Computed values

germanium monosulfide, atomically thin sheet, on the lattice of GeSe by PBE+SOC => electron affinity χ 3.53 eV
gamma-indium(III) sulfide [P-3m1, No. 164], +2% biaxial strain in the (0001) plane by HSE06@PBE => theoretical band-gap energy 1.17 eV; vs measured: In2S3 (γ, P-3m1): optical gap = 1.88 eV (300 K, As-doped, absorption)